SrPb3Ba2B2N6 (space group No. 107) / PBEsol / E_onset (α = 10 μm⁻¹): 1.747 eV / reflectivity at 589 nm: 36.40 % / 589 nm refractive index: 3.800 / imaginary refractive index (589 nm): 0.926 / 193 nm refractive index: 1.580 / imaginary refractive index (193 nm): 1.143
ZnO (space group No. 223), neutral vacant oxygen site (VO), simulation box of 24 atoms / PBEsol / E_onset (α = 10 μm⁻¹): 1.929 eV / reflectivity at 589 nm: 24.15 % / 589 nm refractive index: 2.554 / imaginary refractive index (589 nm): 0.915 / 193 nm refractive index: 1.741 / imaginary refractive index (193 nm): 0.460
WTeO6 (space group No. 148) / HSE06 / E_onset (α = 10 μm⁻¹): 4.133 eV / reflectivity at 589 nm: 15.79 % / 589 nm refractive index: 2.319 / imaginary refractive index (589 nm): 0.000 / 193 nm refractive index: 1.628 / imaginary refractive index (193 nm): 1.168
ZnAg2SiS4 (space group No. 42) / mBJ / E_onset (α = 10 μm⁻¹): 3.924 eV / reflectivity at 589 nm: 16.25 % / 589 nm refractive index: 2.350 / imaginary refractive index (589 nm): 0.000 / 193 nm refractive index: 2.274 / imaginary refractive index (193 nm): 1.280
CdHgZn3Se5 (space group No. 8) / r²SCAN / E_onset (α = 10 μm⁻¹): 2.675 eV / reflectivity at 589 nm: 23.32 % / 589 nm refractive index: 2.837 / 193 nm refractive index: 1.834 / imaginary refractive index (193 nm): 2.080
SnPb5S3Te2Se (space group No. 8) / PBEsol / E_onset (α = 10 μm⁻¹): 1.088 eV / reflectivity at 589 nm: 61.05 % / 589 nm refractive index: 5.508 / imaginary refractive index (589 nm): 3.770 / 193 nm refractive index: 1.100 / imaginary refractive index (193 nm): 1.589
Ca4H3F5 (space group No. 215) / r²SCAN / E_onset (α = 10 μm⁻¹): 5.737 eV / reflectivity at 589 nm: 5.717 % / 589 nm refractive index: 1.629 / imaginary refractive index (589 nm): 0.000 / 193 nm refractive index: 1.467 / imaginary refractive index (193 nm): 0.432
Rb5AuO2Te (space group No. 123) / HSE06 / E_onset (α = 10 μm⁻¹): 3.816 eV / reflectivity at 589 nm: 9.286 % / 589 nm refractive index: 1.877 / imaginary refractive index (589 nm): 0.000 / 193 nm refractive index: 1.906 / imaginary refractive index (193 nm): 1.149
YGe2TaO8 (space group No. 119), substitutional sulfur impurity at the oxygen site (SO) (site 1 of 2), 3.12% S doping / r²SCAN / E_onset (α = 10 μm⁻¹): 4.401 eV / reflectivity at 589 nm: 13.27 % / 589 nm refractive index: 2.146 / imaginary refractive index (589 nm): 0.000 / 193 nm refractive index: 2.268 / imaginary refractive index (193 nm): 0.905
Cu4Zn2TiGeS8 (space group No. 6) / M05-2X / E_onset (α = 10 μm⁻¹): 5.510 eV / reflectivity at 589 nm: 15.86 % / 589 nm refractive index: 2.324 / imaginary refractive index (589 nm): 0.000 / 193 nm refractive index: 3.086 / imaginary refractive index (193 nm): 1.171
CsSr2SbO5 (space group No. 71) / HSE06 / E_onset (α = 10 μm⁻¹): 5.601 eV / reflectivity at 589 nm: 8.655 % / 589 nm refractive index: 1.834 / imaginary refractive index (589 nm): 0.000 / 193 nm refractive index: 1.954 / imaginary refractive index (193 nm): 0.406
Te2SeSO8 (space group No. 8) / TASK / E_onset (α = 10 μm⁻¹): 4.277 eV / reflectivity at 589 nm: 11.53 % / 589 nm refractive index: 2.029 / imaginary refractive index (589 nm): 0.000 / 193 nm refractive index: 1.996 / imaginary refractive index (193 nm): 1.035
Ge2Mg2S3Te (space group No. 8) / r²SCAN / E_onset (α = 10 μm⁻¹): 2.007 eV / reflectivity at 589 nm: 42.02 % / 589 nm refractive index: 4.560 / imaginary refractive index (589 nm): 0.740 / 193 nm refractive index: 1.775 / imaginary refractive index (193 nm): 1.976
OsGe (space group No. 198) / evGW0@PBEsol / E_onset (α = 10 μm⁻¹): 1.206 eV / reflectivity at 589 nm: 48.96 % / 589 nm refractive index: 4.906 / imaginary refractive index (589 nm): 1.889 / 193 nm refractive index: 3.254 / imaginary refractive index (193 nm): 2.676
Ga2AlAsSb2 (space group No. 1) / TASK / E_onset (α = 10 μm⁻¹): 2.233 eV / reflectivity at 589 nm: 33.39 % / 589 nm refractive index: 3.704 / imaginary refractive index (589 nm): 0.337 / 193 nm refractive index: 1.295 / imaginary refractive index (193 nm): 2.697
Be4Si4SbNAs6 (space group No. 1) / MS-PBEl / E_onset (α = 10 μm⁻¹): 2.654 eV / reflectivity at 589 nm: 32.87 % / 589 nm refractive index: 3.675 / imaginary refractive index (589 nm): 0.204 / 193 nm refractive index: 1.705 / imaginary refractive index (193 nm): 2.740
Ge8Se2TeS5 (space group No. 8) / B3PW91 (remark: doubtful) / E_onset (α = 10 μm⁻¹): 1.433 eV / reflectivity at 589 nm: 57.33 % / 589 nm refractive index: 6.456 / imaginary refractive index (589 nm): 2.220 / 193 nm refractive index: 1.159 / imaginary refractive index (193 nm): 2.408
CdAl4P4S (space group No. 8) / r2SCAN0 / E_onset (α = 10 μm⁻¹): 4.810 eV / reflectivity at 589 nm: 19.36 % / 589 nm refractive index: 2.571 / imaginary refractive index (589 nm): 0.000 / 193 nm refractive index: 3.548 / imaginary refractive index (193 nm): 2.856
La6AgAuO12 (space group No. 12) / HSE12 / E_onset (α = 10 μm⁻¹): 3.922 eV / reflectivity at 589 nm: 13.99 % / 589 nm refractive index: 2.195 / imaginary refractive index (589 nm): 0.000 / 193 nm refractive index: 2.168 / imaginary refractive index (193 nm): 0.344
Ba3AsPS8 (space group P3m1) / HSE06 / E_onset (α = 10 μm⁻¹): 4.103 eV / reflectivity at 589 nm: 15.80 % / 589 nm refractive index: 2.320 / imaginary refractive index (589 nm): 0.000 / 193 nm refractive index: 2.869 / imaginary refractive index (193 nm): 1.163
In4HfSn2O12 (space group No. 1) / HSE06 / E_onset (α = 10 μm⁻¹): 4.636 eV / reflectivity at 589 nm: 11.11 % / 589 nm refractive index: 2.000 / imaginary refractive index (589 nm): 0.000 / 193 nm refractive index: 2.228 / imaginary refractive index (193 nm): 0.526
Sc3InCr2O12 (space group No. 38) / r²SCAN / E_onset (α = 10 μm⁻¹): 2.708 eV / reflectivity at 589 nm: 21.41 % / 589 nm refractive index: 2.723 / imaginary refractive index (589 nm): 0.000 / 193 nm refractive index: 2.041 / imaginary refractive index (193 nm): 1.031
IrBiSe (space group No. 198) / HSEsol / E_onset (α = 10 μm⁻¹): 1.712 eV / reflectivity at 589 nm: 53.70 % / 589 nm refractive index: 6.024 / imaginary refractive index (589 nm): 1.646 / 193 nm refractive index: 1.709 / imaginary refractive index (193 nm): 2.352
Zn4Al3InN4O4 (space group No. 1) / N12-SX / E_onset (α = 10 μm⁻¹): 4.239 eV / reflectivity at 589 nm: 11.60 % / 589 nm refractive index: 2.033 / imaginary refractive index (589 nm): 0.000 / 193 nm refractive index: 2.306 / imaginary refractive index (193 nm): 0.417